Formula, Case, Functional, Hole mass (harmonic mean over directions) [m_e]
4H-cadmium iodide, "free-standing 2D crystal, 2 layers", LDA, 0.573